r2SCAN+rVV10 run on K3AcPu2S6 [C2/m] finished: Js = 0.35 T
r²SCAN run on Hf3Fe4P4 [Immm, no. 71] finished: rigidity modulus = 87.5 GPa, Young's modulus of elasticity = 224 GPa, lateral contraction ratio ν = 0.28, volumetric mass density = 9.62 g/cc, hydrostatic bulk modulus = 166 GPa, elastic anisotropy (universal index) = 0.58
r2SCAN+rVV10 shifted to the HSE06 gap run on Hg2TeBr3 [P2_1/c, no. 14] finished: index of refraction at 589 nm for light polarized 3° from the c-axis = 2.53, refractive index at 589 nm nearly normal to the bc plane = 2.64, nb(589 nm) = 2.85
r²SCAN run on PaH2Te [Pmmn, no. 59] finished: interband imaginary permittivity ε″ at 0.5 eV = 10, interband imaginary permittivity ε″ at 0.75 eV = 7.6, interband imaginary permittivity ε″ at 1 eV = 5.4, interband imaginary permittivity ε″ at 1.25 eV = 3.0, interband imaginary permittivity ε″ at 1.5 eV = 2.7, interband imaginary permittivity ε″ at 2 eV = 4.1
r2SCAN+rVV10 run on C8H4N8 [P2_1, no. 4] finished: first-order pressure coefficient of the electronic gap = -41.5 meV/GPa, calculated change in band gap per unit volumetric strain = 0.52 eV, calculated logarithmic volume derivative of the minimum direct bandgap = 0.44 eV, hydrostatic bulk modulus = 12.6 GPa
r²SCAN run on Gd6Co2Ga [Immm, no. 71] finished: Gd 5d electron count per atom (filled states) = 2.2, band center ε_5d − EF of occupied Gd states = -1.53 eV, Gd 4f electron count per atom (filled states) = 7.0, band center ε_4f − EF of occupied Gd states = -5.35 eV, Co 3d electron count per atom (filled states) = 7.8, band center ε_3d − EF of occupied Co states = -2.02 eV
r²SCAN run on Bi3MnS6 [P21/m] finished: density of states effective mass for electrons = 2.4 m₀, electron effective density of states (Nc) at room temperature = 9.4e+19 cm⁻³, energy separation to the next conduction band of the same spin = 0.78 eV, hole eff. mass = 4.2 m₀, valence-band density-of-states effective mass = 7.8 m₀, effective density of states for holes at room temperature = 5.5e+20 cm⁻³
r²SCAN run on ScIrZn4 [F-43m, no. 216] finished: B/G = 1.60, longitudinal wave velocity = 5.28 km/s, shear sound velocity = 3.08 km/s, average speed of sound = 3.42 km/s, Debye temperature = 420 K, amorphous limit of the lattice thermal conductivity = 1.1 W/(m K)
r²SCAN run on CaRu2B2 [C2/c, no. 15] finished: unscreened Drude ħω_p = 2.39 eV, minimum unscreened ħω_p over polarizations = 2.07 eV, lowest volume plasmon energy Ep = 13.50 eV, solar energy absorption of an opaque layer = 50 %, luminous transmittance T_lum for a 10 nm thin film = 30 %, hyperbolic window width = 0.00 eV
r²SCAN run on CdPtRh2O6 [Cmmm, no. 65] finished: 11 component of the elastic stiffness tensor in Voigt notation = 373 GPa, 12 component of the elastic stiffness tensor in Voigt notation = 190 GPa, 13 component of the elastic stiffness tensor in Voigt notation = 126 GPa, 22 component of the elastic stiffness tensor in Voigt notation = 356 GPa, 23 component of the elastic stiffness tensor in Voigt notation = 164 GPa, 33 component of the elastic stiffness tensor in Voigt notation = 269 GPa
r²SCAN run on PdIn3Sn [C2/m, no. 12] finished: real relative permittivity (n² − k²) at 633 nm = -21, absorptive part ε2 of the complex permittivity for 633 nm light = 25
r²SCAN run on Mn3Fe [Pmm2, no. 25] finished: mean Bader charge on manganese atoms = 0.08 e, mean Bader charge on iron atoms = -0.25 e